Calculated properties

Compound, Space group, Case, Functional, Remark, Result
fluorite-type CoSi2, "Fm-3m, cubic", "(111) face, thickness t = 15.3 Å", AM05, -, electronic DOS in a window of about ±0.2 eV centered on the Fermi energy 0.461 states/eV per atom
B2 NiAl, -, "(110) face, thickness t = 12.3 Å", WC, -, electronic DOS in a window of about ±0.2 eV centered on the Fermi energy 0.492 states/eV per atom
C40 TaGe2, -, "(0001) face, thickness t = 6.7 Å", BLYP, -, electronic DOS in a window of about ±0.2 eV centered on the Fermi energy 0.950 states/eV per atom
Fe2CoPd, "P4/mmm, tetragonal", -, GGA-PBE, -, electronic DOS in a window of about ±0.2 eV centered on the Fermi energy 0.688 states/eV per atom; Fermi velocity averaged over the Fermi surface 3.476 10⁵ m/s; DOS spin polarization near EF -58.16 %; maximum spin magnetic moment on a single atom 2.870 μB; Hill-averaged shear modulus GH 70.35 GPa; isotropic Young's modulus in the Voigt–Reuss–Hill (VRH) scheme 185.2 GPa
HfZr2N3, P-3m1, "(10-10) surface, 5.5 Å film", LDA, -, electronic DOS in a window of about ±0.2 eV centered on the Fermi energy 0.535 states/eV per atom
Mn2AlSb, "P21, monoclinic", -, revPBE, -, electronic DOS in a window of about ±0.2 eV centered on the Fermi energy 0.552 states/eV per atom; DOS spin polarization near EF -30.49 %; maximum spin magnetic moment on a single atom 2.503 μB
rock-salt ZrC, Fm-3m, -, rSCAN, -, electronic DOS in a window of about ±0.2 eV centered on the Fermi energy 0.134 states/eV per atom
PdSi, "P4/nmm, tetragonal", "(100) face, thickness t = 13.6 Å", GGA-PBE, doubtful, electronic DOS in a window of about ±0.2 eV centered on the Fermi energy 0.275 states/eV per atom
NiCu4, -, "thin film exposing the (001) face, ~11 Å thick ({311} of the parent cubic lattice), outermost Cu replaced by Fe", GGA-PBEsol, -, electronic DOS in a window of about ±0.2 eV centered on the Fermi energy 0.743 states/eV per atom; DOS spin polarization near EF -50.10 %; maximum spin magnetic moment on a single atom 2.896 μB
TaAl, "P4/mmm, tetragonal", -, GGA-PBEsol, -, electronic DOS in a window of about ±0.2 eV centered on the Fermi energy 0.379 states/eV per atom; Fermi velocity averaged over the Fermi surface 6.057 10⁵ m/s
Fe2Co, "Fmmm, orthorhombic", "(100) face, thickness t = 7.0 Å", GGA-PBEsol, -, electronic DOS in a window of about ±0.2 eV centered on the Fermi energy 1.029 states/eV per atom; DOS spin polarization near EF -62.63 %; maximum spin magnetic moment on a single atom 2.902 μB
stage-1 LiC6, -, "(10-10) face, thickness t = 14.9 Å", LDA, -, electronic DOS in a window of about ±0.2 eV centered on the Fermi energy 0.248 states/eV per atom
ordered Hf0.5Ti0.5Si, -, "thin film exposing the (100) face, thickness t ≈ 7 Å (ordered-cell indices), Nb substitution at the outermost Ti sites", GGA-PBEsol, -, electronic DOS in a window of about ±0.2 eV centered on the Fermi energy 0.658 states/eV per atom
TiAlAs, Fdd2, "(010) surface, 8.9 Å film", revPBE, -, electronic DOS in a window of about ±0.2 eV centered on the Fermi energy 0.806 states/eV per atom
ZrBr, "R-3m, rhombohedral", "2D sheet, 1L", r²SCAN, doubtful, electronic DOS in a window of about ±0.2 eV centered on the Fermi energy 0.168 states/eV per atom
Ti3CN2, "P-3m1, trigonal", "(10-10) face, thickness t = 5.2 Å", LDA, -, electronic DOS in a window of about ±0.2 eV centered on the Fermi energy 0.497 states/eV per atom
TaW2Mo2, "C2/m, monoclinic", "(100) face, thickness t = 6.5 Å", LDA, -, electronic DOS in a window of about ±0.2 eV centered on the Fermi energy 0.947 states/eV per atom
TaWC, "P3m1, trigonal", "(11-20) face, thickness t = 4.6 Å", r²SCAN, -, electronic DOS in a window of about ±0.2 eV centered on the Fermi energy 0.698 states/eV per atom
SrSnP, "P4/nmm, tetragonal", "(100) face, thickness t = 10.8 Å", GGA-PBEsol, "doubtful: the k-mesh, or the interpolation on it, may be too coarse", electronic DOS in a window of about ±0.2 eV centered on the Fermi energy 0.359 states/eV per atom
Pt3Pd2, C2/m, "(001) surface, 8.7 Å film", GGA-PBEsol, -, electronic DOS in a window of about ±0.2 eV centered on the Fermi energy 1.746 states/eV per atom
HfTaNbC3, "Imm2, orthorhombic", -, GGA-PBE, -, electronic DOS in a window of about ±0.2 eV centered on the Fermi energy 0.289 states/eV per atom
rock-salt ZrN, -, "(001) face, thickness t = 6.9 Å", GGA-PBEsol, -, electronic DOS in a window of about ±0.2 eV centered on the Fermi energy 0.314 states/eV per atom
IrO2, P42/mnm, -, LDA, -, electronic DOS in a window of about ±0.2 eV centered on the Fermi energy 0.446 states/eV per atom
B2 TiRu, Pm-3m, -, GGA-PBE, -, electronic DOS in a window of about ±0.2 eV centered on the Fermi energy 0.256 states/eV per atom; Fermi velocity averaged over the Fermi surface 7.063 10⁵ m/s
Ge2SiC, "P3m1, trigonal", -, r²SCAN, -, electronic DOS in a window of about ±0.2 eV centered on the Fermi energy 0.179 states/eV per atom
ordered TiSi0.5Ge0.5, "C2/m, monoclinic", "(010) face, thickness t = 5.5 Å", GGA-PBE, -, electronic DOS in a window of about ±0.2 eV centered on the Fermi energy 0.927 states/eV per atom
α-ZrSi, -, "(100) face, thickness t = 3.5 Å", GGA-PBEsol, -, electronic DOS in a window of about ±0.2 eV centered on the Fermi energy 0.912 states/eV per atom
ordered Zr0.5Ti0.5N, "R-3m, rhombohedral", -, r²SCAN, -, electronic DOS in a window of about ±0.2 eV centered on the Fermi energy 0.347 states/eV per atom
TiCoSi, Pnma, "(100) surface, 6.1 Å film", r²SCAN, -, electronic DOS in a window of about ±0.2 eV centered on the Fermi energy 0.850 states/eV per atom
FeB, "Pnma, orthorhombic", "(001) face, thickness t = 5.9 Å", GGA-PBEsol, -, electronic DOS in a window of about ±0.2 eV centered on the Fermi energy 0.606 states/eV per atom; DOS spin polarization near EF -51.65 %; maximum spin magnetic moment on a single atom 1.896 μB
Heusler ScCu2In, Fm-3m, "(110) surface, 6.7 Å film", GGA-PBE, -, electronic DOS in a window of about ±0.2 eV centered on the Fermi energy 0.636 states/eV per atom
TiSi, "Cmmm, orthorhombic", "(010) face, thickness t = 8.3 Å", LDA (VWN), -, electronic DOS in a window of about ±0.2 eV centered on the Fermi energy 0.862 states/eV per atom